DFT results

SnHf$_4$S$_{10}$ [C2/m], freestanding sheet, 1L by PET-OMAD-S+D3(BJ) (machine-learned potential) → formation energy -1.3 eV/atom
Fe$_3$MgO$_4$ [Pm$\bar{3}$m] by r2SCAN → formation energy -1.7 eV/atom
SnCdAg$_2$S$_2$Se$_2$ [P1] by PBEsol → formation energy -0.3 eV/atom
Zn$_3$CuAu$_2$Sc$_3$ [P$\bar{6}$2m] by SCAN+rVV10 (remark: doubtful: it includes the strain energy of another functional's geometry) → formation energy -0.7 eV/atom
Bi$_2$Sb$_2$Ga$_2$Te$_9$ [C2/m] by rev-vdW-DF2 → formation energy -0.2 eV/atom
WMoZr$_8$Ge$_6$ [I$\bar{4}$2m] by PET-OMat-S (machine-learned potential) → formation energy -0.7 eV/atom
GaKTe$_2$ [I$\bar{4}$2d] by PBEsol → formation energy -0.6 eV/atom
Ti$_3$HfCN$_2$ [P1] by r2SCAN → formation energy -1.4 eV/atom